Compound; Symmetry; Functional; Energy separation between the two highest valence bands [eV]
Pr2(C2O4)3·6H2O; P-1; r2SCAN+rVV10; 0.39